{"formula": "Pt₄Mg₃YSb₄", "sg": "No. 215", "xc": "PBEsol", "remark": "doubtful", "density of states within about 0.4 eV of the Fermi level [states/eV per atom]": 0.358, "energy of mixing from MgPtSb and YPtSb in the F-43m structure [meV/atom]": 20.15}
{"formula": "B2NP", "sg": "P-4m2", "xc": "LDA", "theoretical band gap [eV]": 0.34}
{"formula": "Ga₂In₂SeS₃", "sg": "No. 6", "xc": "PBEsol", "energy of formation [eV per atom]": -0.47}
{"formula": "Nb₄TaZrN₆", "sg": "No. 187", "xc": "PBEsol", "lowest optical phonon at the zone centre (negative if imaginary) [cm⁻¹]": 79.91, "resistivity from phonons at 300 K (in the basal plane) [μΩ cm]": 21.09, "resistivity from phonons at 300 K (along c) [μΩ cm]": 35.02, "electron-phonon coupling constant λ": 0.259, "electrons' mean free path at 300 K [nm]": 10.47}
{"formula": "gallium niobate", "sg": "No. 30", "xc": "HISS", "remark": "doubtful", "hole mass (harmonic mean over directions) [m_e]": 1.719}
{"formula": "InAgRh₂", "sg": "No. 123", "case": "using the Rh₂ZnIn cell parameters", "xc": "HSE06", "remark": "without LO-TO splitting", "top optical phonon [cm⁻¹]": 232}
{"formula": "AlZn₂CuS₄", "sg": "No. 82", "xc": "HSE06", "lowest optical phonon at the zone centre (negative if imaginary) [cm⁻¹]": 90.13}
{"formula": "Cd₂Mg₂Cs₄As₃P", "sg": "No. 42", "xc": "r2SCAN", "energy of formation [eV per atom]": -0.68}
{"formula": "CuNiRhZr", "sg": "No. 47", "xc": "SG4", "density of states within about 0.2 eV of the Fermi level [states/eV per atom]": 0.315, "mean Fermi velocity [10⁵ m/s]": 2.904}
{"formula": "Na₄SeS", "sg": "No. 123", "xc": "LC-ωPBE", "theoretical band gap [eV]": 7.95}
{"formula": "Sn₂Zn₄CdMg₅", "sg": "No. 139", "xc": "vdW-DF-cx", "density of states within about 0.4 eV of the Fermi level [states/eV per atom]": 0.344}
{"formula": "ZnCo₄Nb₃", "sg": "No. 166", "xc": "LDA", "density of states within about 0.2 eV of the Fermi level [states/eV per atom]": 1.010, "spin polarisation near the Fermi level [%]": -7.09, "largest spin moment on one atom [μB]": 1.054}
{"formula": "FeRu₃La₂", "sg": "No. 166", "xc": "r2SCAN", "theoretical band gap [eV]": 0.00}
{"formula": "Ni₃Ta₄", "sg": "No. 191", "xc": "HSEsol+SOC", "density of states within about 0.2 eV of the Fermi level [states/eV per atom]": 0.622}
{"formula": "In3AlTe6", "sg": "Cm", "xc": "rVV10", "density of states within about 0.2 eV of the Fermi level [states/eV per atom]": 0.229}
{"formula": "IrCuK₂H₆", "sg": "No. 164", "case": "+1% (0001) biaxial strain", "xc": "vdW-DF-cx", "volume [Å³ per atom]": 14.0}
{"formula": "yttrium orthoaluminate", "sg": "No. 26", "xc": "PBEsol", "remark": "doubtful", "mean electron mass [electron masses]": 0.88}
{"formula": "NaInO2", "sg": "P63/mmc", "xc": "PBEsol", "static permittivity": 11.1}
{"formula": "Al₃Cu₂RhZr₃", "sg": "No. 189", "xc": "HSE06", "bulk modulus [GPa]": 136}
{"formula": "SnRhTi", "sg": "No. 194", "xc": "r2SCAN", "volume [Å³ per atom]": 16.7}
{"formula": "TiZr2Ru", "sg": "I4/mmm", "xc": "r2SCAN", "resistivity from phonons at 300 K (in the basal plane) [μΩ cm]": 31.91, "resistivity from phonons at 300 K (along c) [μΩ cm]": 61.59, "electron-phonon coupling constant λ": 0.595, "electrons' mean free path at 300 K [nm]": 3.227}
{"formula": "Sn₂Ti₂Te₃SSe₄", "sg": "No. 1", "case": "+1.2% shear, axes [010] and [001]", "xc": "optPBE-vdW", "energy relative to the unstrained cell [meV/atom]": 0.144, "shear stress [GPa]": 0.119}
{"formula": "AgNiMg₂", "sg": "No. 225", "xc": "HSE06", "density of states within about 0.2 eV of the Fermi level [states/eV per atom]": 0.325, "mean Fermi velocity [10⁵ m/s]": 10.76}
{"formula": "cubic Ca2Sn", "sg": "Fm-3m", "case": "+1% uniaxial strain along [001]", "xc": "TM", "energy relative to the unstrained cell [meV/atom]": 0.587, "uniaxial stress, positive in tension [GPa]": 0.636}